Relaxed structures from a DFT study of interstitial H in amorphous In-Ga-Zn oxide (In:Ga:Zn = 1:3:6)

They can include metastable forms and reference structures, such as a clean host or a free molecule. Learned potentials proposed many of the starting structures, and made any amorphous part.

A periodic cell (Ga21HIn7O84Zn42, charge +1), relaxed in r2SCAN:
155
Lattice="12.533 0 0 0 12.533 0 0 0 12.533" pbc="T T T"
Zn 10.892 2.569 0.101
Zn 12.149 8.629 0.06
Ga 5.683 9.825 0.14
Ga 12.417 5.494 0.204
Zn 8.124 0.584 0.44
O 1.674 5.102 0.394
Zn 2.569 11.042 0.431
Zn 1.349 1.12 0.483
In 8.28 4.43 0.558
O 6.228 4.912 0.774
Zn 9.693 10.191 0.76
O 3.773 7.501 0.888
O 8.034 9.344 0.985
O 11.588 10.342 0.97
O 11.487 4.152 1.065
O 11.932 1.131 1.18
O 8.438 2.437 1.245
O 12.019 7.029 1.233
Zn 4.619 0.968 1.456
O 6.529 0.31 1.625
Zn 2.701 6.081 1.628
O 1.895 9.697 1.636
O 2.775 0.2 1.668
O 5.062 10.118 1.838
O 8.836 5.594 2.246
Zn 10.393 6.652 2.238
Zn 5.46 4.237 2.376
Zn 0.25 10.358 2.47
Zn 7.179 1.876 2.655
O 5.056 2.396 2.717
In 3.483 8.88 2.656
Zn 8.023 8.768 2.781
Ga 11.418 0.737 2.93
Zn 12.066 4.003 2.929
Zn 6.066 11.423 2.862
O 3.985 5.303 2.986
Zn 0.291 7.333 3.076
O 9.931 8.381 3.054
O 9.786 12.419 3.06
O 2.095 6.956 3.342
O 0.276 12.117 3.36
Ga 2.1 12.376 3.398
O 11.611 5.84 3.665
O 11.237 2.384 3.79
O 7.48 10.428 3.84
O 1.254 3.992 3.879
Ga 8.105 5.809 3.936
O 0.024 9.096 3.949
O 6.526 4.866 4.017
O 7.279 7.484 4.009
Zn 5.315 6.451 4.134
Ga 2.511 5.274 4.173
O 5.088 0.09 4.273
O 2.499 1.37 4.329
Ga 4.282 1.791 4.307
O 4.557 8.266 4.288
O 2.658 10.823 4.28
Ga 9.017 11.408 4.336
O 7.681 2.154 4.465
Zn 9.531 2.376 4.581
Ga 10.806 8.859 4.561
Zn 1.109 2.552 5.134
Zn 1.32 9.772 5.303
Zn 6.559 3.414 5.412
O 9.296 5.345 5.353
Ga 11.143 5.831 5.432
In 6.405 8.981 5.351
O 10.107 10.326 5.392
O 4.681 2.986 5.633
Zn 6.455 12.459 5.626
Zn 3.856 11.464 5.653
O 3.241 5.499 5.829
O 11.144 7.615 5.892
O 8.365 12.162 5.908
Zn 3.62 7.455 6.059
O 5.54 10.722 6.208
O 0.065 1.317 6.31
O 5.582 7.193 6.322
O 2.214 8.565 6.518
O 9.547 2.699 6.599
O 11.815 4.64 6.599
Ga 3.704 3.915 6.94
O 7.139 4.507 6.947
O 7.792 9.371 6.908
O 0.275 10.494 6.892
O 3.418 0.228 7.02
O 1.951 3.267 6.955
Ga 8.981 4.439 7.011
O 6.389 1.083 7.229
Zn 11.459 2.71 7.171
Ga 9.261 10.704 7.185
Ga 12.268 12.232 7.223
Zn 11.68 8.75 7.318
In 8.462 0.979 7.544
Zn 1.954 1.382 7.512
Ga 6.114 5.943 7.491
O 10.469 12.245 7.65
Zn 0.769 4.6 7.894
Ga 4.757 0.946 8.044
Zn 6.471 10.601 7.955
Zn 1.645 9.284 8.139
O 4.603 5.115 8.176
O 10.059 9.316 8.23
Zn 8.355 8.324 8.428
O 4.112 2.588 8.52
O 8.074 11.548 8.627
O 0.712 0.465 8.748
O 9.455 5.06 8.708
O 7.08 6.756 8.898
O 12.136 3.3 8.955
O 12.516 8.348 9.021
O 5.193 9.619 8.957
O 1.589 5.85 9.092
O 9.291 1.754 9.228
Zn 3.42 5.953 9.544
O 2.315 10.38 9.478
Zn 10.58 0.325 9.608
O 4.789 12.374 9.605
Zn 5.148 3.688 9.687
Ga 8.022 5.418 9.84
Ga 4.045 10.634 9.899
O 7.048 3.852 9.987
Zn 10.838 4.311 10.002
Zn 5.938 8.245 10.028
Zn 10.955 9.411 9.973
Zn 0.449 2.006 10.136
Ga 0.493 6.936 10.107
Zn 0.971 11.561 10.077
O 7.902 9.085 10.157
O 11.537 11.228 10.251
Ga 8.267 2.529 10.495
O 4.191 7.356 10.548
Zn 8.155 11.026 10.573
O 11.884 5.705 10.964
Ga 5.74 0.263 11.137
O 11.398 1.365 11.121
O 4.141 4.681 11.054
O 7.266 1.224 11.25
O 9.516 3.56 11.435
O 1.819 2.226 11.506
O 1.097 7.937 11.539
H 3.591 1.378 11.643
O 8.286 6.013 11.554
Zn 2.563 3.906 11.738
O 10.376 8.713 11.684
O 6.449 11.178 11.654
Zn 2.933 8.351 11.78
O 3.924 10.156 11.76
In 8.388 8.041 11.897
O 1.172 11.954 11.982
O 4.468 1.248 12.061
O 6.205 8.126 12.066
O 9.32 11.803 12.135
In 5.107 6.287 12.244
In 11.535 12.066 12.234

A periodic cell (Ga21HIn7O84Zn42, charge +1), relaxed in HSE06:
155
Lattice="12.533 0 0 0 12.533 0 0 0 12.533" pbc="T T T"
Zn 10.874 2.569 0.112
Zn 12.13 8.611 0.061
Ga 5.655 9.825 0.12
Ga 12.418 5.49 0.207
Zn 8.105 0.585 0.425
O 1.674 5.112 0.389
Zn 2.566 11.054 0.444
Zn 1.34 1.123 0.485
In 8.261 4.438 0.552
Zn 9.7 10.18 0.705
O 6.218 4.927 0.758
O 3.773 7.496 0.879
O 8.067 9.302 0.981
O 11.595 10.342 0.96
O 11.506 4.144 1.067
O 11.918 1.122 1.18
O 8.421 2.45 1.224
O 12.02 7.018 1.239
Zn 4.62 0.983 1.455
O 6.526 0.308 1.625
Zn 2.694 6.087 1.632
O 2.778 0.21 1.675
O 1.921 9.707 1.66
O 5.069 10.109 1.826
O 8.832 5.583 2.241
Zn 10.4 6.628 2.254
Zn 5.453 4.25 2.367
Zn 0.254 10.356 2.469
Zn 7.186 1.875 2.65
In 3.506 8.867 2.635
O 5.063 2.405 2.716
Zn 8.046 8.77 2.788
Ga 11.42 0.733 2.932
Zn 12.07 3.991 2.94
Zn 6.077 11.413 2.854
O 3.984 5.31 2.982
Zn 0.286 7.329 3.092
O 9.933 8.342 3.088
O 9.793 12.426 3.095
O 2.089 6.943 3.341
O 0.285 12.125 3.343
Ga 2.105 12.384 3.402
O 11.617 5.829 3.68
O 11.236 2.374 3.789
O 7.491 10.427 3.839
O 1.267 3.987 3.877
Ga 8.107 5.815 3.93
O 6.533 4.872 4.001
O 7.276 7.484 4.01
O 0.017 9.098 3.952
Zn 5.319 6.452 4.136
Ga 2.516 5.271 4.168
O 5.103 0.097 4.271
O 2.517 1.375 4.324
Ga 4.297 1.791 4.303
O 4.557 8.269 4.274
O 2.647 10.851 4.304
Ga 9.021 11.401 4.35
O 7.684 2.156 4.458
Zn 9.537 2.357 4.599
Ga 10.809 8.851 4.574
Zn 1.137 2.554 5.143
In 6.408 8.972 5.348
Zn 1.317 9.781 5.306
Zn 6.564 3.426 5.392
O 9.293 5.35 5.355
Ga 11.138 5.829 5.44
O 10.102 10.313 5.399
O 4.691 2.983 5.631
Zn 6.462 12.454 5.631
Zn 3.867 11.475 5.654
O 3.249 5.494 5.818
O 11.156 7.609 5.896
O 8.374 12.159 5.917
Zn 3.608 7.456 6.042
O 5.548 10.709 6.188
O 0.075 1.315 6.324
O 5.579 7.194 6.311
O 2.22 8.579 6.52
O 9.541 2.696 6.612
O 11.816 4.642 6.603
Ga 3.716 3.91 6.936
O 7.139 4.52 6.932
O 7.79 9.363 6.901
O 0.265 10.5 6.898
O 3.427 0.234 7.028
O 1.965 3.266 6.963
Ga 8.974 4.437 7.008
O 6.398 1.051 7.249
Zn 11.462 2.716 7.176
Ga 9.259 10.7 7.191
Ga 12.264 12.234 7.235
Zn 11.671 8.749 7.325
Zn 1.952 1.374 7.511
Ga 6.111 5.949 7.481
In 8.462 0.963 7.554
O 10.47 12.244 7.657
Zn 0.772 4.595 7.9
Zn 6.471 10.592 7.938
Ga 4.761 0.951 8.049
Zn 1.633 9.293 8.138
O 4.603 5.122 8.165
O 10.054 9.316 8.233
Zn 8.352 8.325 8.427
O 4.138 2.596 8.511
O 8.079 11.534 8.624
O 9.444 5.061 8.702
O 0.707 0.467 8.755
O 7.076 6.75 8.889
O 12.136 3.306 8.965
O 12.515 8.341 9.021
O 5.197 9.639 8.97
O 1.587 5.856 9.097
O 9.272 1.737 9.234
Zn 3.422 5.952 9.538
O 2.317 10.396 9.467
Zn 10.578 0.323 9.619
O 4.777 12.385 9.614
Zn 5.148 3.703 9.688
Ga 8.015 5.416 9.834
Ga 4.038 10.647 9.895
O 7.052 3.851 9.978
Zn 10.834 4.325 10.001
Zn 5.931 8.247 10.021
Zn 10.964 9.412 9.97
Zn 0.443 2.004 10.149
Ga 0.492 6.936 10.11
Zn 0.972 11.566 10.086
O 7.897 9.072 10.159
O 11.539 11.228 10.266
Ga 8.263 2.531 10.495
O 4.191 7.354 10.546
Zn 8.132 11.014 10.57
O 11.888 5.709 10.97
Ga 5.729 0.269 11.137
O 11.394 1.362 11.131
O 4.14 4.69 11.054
O 7.25 1.231 11.241
O 9.503 3.565 11.434
O 1.825 2.229 11.513
O 8.28 6.013 11.545
O 1.091 7.945 11.532
H 3.588 1.397 11.651
Zn 2.564 3.913 11.746
O 10.364 8.706 11.674
O 6.432 11.183 11.655
Zn 2.93 8.345 11.771
O 3.91 10.16 11.753
In 8.379 8.031 11.889
O 1.166 11.958 11.991
O 4.464 1.256 12.06
O 6.196 8.132 12.061
O 9.319 11.807 12.124
In 5.103 6.298 12.235
In 11.538 12.068 12.237
